transition-state theory on r²SCAN+rVV10 with PBEsol's prefactor run on single Cu adatom on Cu(100) with 25% of the surface-layer atoms replaced by Mo (remark: not checked against measurements; the added element's arrangement is assumed) finished: site-to-site jump frequency per path along the easiest direction at 25 °C = 1100 s⁻¹, site-to-site jump frequency per path along the easiest direction at 100 °C = 88000 s⁻¹, site-to-site jump frequency per path along the easiest direction at 250 °C = 1.4e+07 s⁻¹, site-to-site jump frequency per path along the easiest direction at 400 °C = 2.2e+08 s⁻¹